1. hexagonal In$_3$IrMg$_3$Ni$_2$ [P-62m, no. 189]: PBEsol+DMFT largest long-lived d-shell local moment in the paramagnetic state 0.070 μ_B, largest instantaneous d-shell magnetic moment 0.935 μ_B, quasiparticle mass renormalization 1.169
2. L12 GeMn$_3$ [Pm-3m, no. 221]: PBEsol+DMFT largest long-lived d-shell local moment in the paramagnetic state 2.834 μ_B, largest instantaneous d-shell magnetic moment 3.198 μ_B
3. trigonal MoSe$_2$Te$_2$W [P3m1, no. 156]: PBEsol+DMFT largest long-lived d-shell local moment in the paramagnetic state 0.050 μ_B, largest instantaneous d-shell magnetic moment 1.777 μ_B
4. V5Ni [P2/m]: PBEsol+DMFT largest long-lived d-shell local moment in the paramagnetic state 0.447 μ_B, largest instantaneous d-shell magnetic moment 1.965 μ_B, quasiparticle mass renormalization 1.375
5. tetragonal AgFeO$_2$ (silver ferrite) [I-42d, no. 122]: PBEsol+DMFT largest long-lived d-shell local moment in the paramagnetic state 4.654 μ_B, largest instantaneous d-shell magnetic moment 4.686 μ_B
6. ilmenite lithium niobate: PBEsol+DMFT largest long-lived d-shell local moment in the paramagnetic state 0.038 μ_B, largest instantaneous d-shell magnetic moment 1.366 μ_B
7. Ni3N [P-6m2], on the lattice of Mn3N: PBEsol+DMFT largest long-lived d-shell local moment in the paramagnetic state 0.400 μ_B, largest instantaneous d-shell magnetic moment 1.120 μ_B, quasiparticle mass renormalization 2.349
8. tetragonal B$_2$FeIrSr [I-4m2, no. 119]: PBEsol+DMFT largest long-lived d-shell local moment in the paramagnetic state 0.631 μ_B, largest instantaneous d-shell magnetic moment 1.777 μ_B, quasiparticle mass renormalization 1.576
9. hexagonal TiN (titanium nitride) [P-62m, no. 189]: PBEsol+DMFT largest long-lived d-shell local moment in the paramagnetic state 0.190 μ_B, largest instantaneous d-shell magnetic moment 1.458 μ_B, quasiparticle mass renormalization 1.194
10. tetragonal Br$_5$NiRb$_2$ [I4mm, no. 107]: PBEsol+DMFT largest long-lived d-shell local moment in the paramagnetic state 1.043 μ_B, largest instantaneous d-shell magnetic moment 1.404 μ_B
11. orthorhombic CuO$_2$Sr, at a pressure of 5 GPa: PBEsol+DMFT largest long-lived d-shell local moment in the paramagnetic state 0.788 μ_B, largest instantaneous d-shell magnetic moment 0.919 μ_B
12. tetragonal AuBa$_2$CuO$_4$ [P4/mmm, no. 123], ε$_{biax}$ = -1% in the (100) plane: PBEsol+DMFT largest long-lived d-shell local moment in the paramagnetic state 0.017 μ_B, largest instantaneous d-shell magnetic moment 0.482 μ_B, quasiparticle mass renormalization 1.002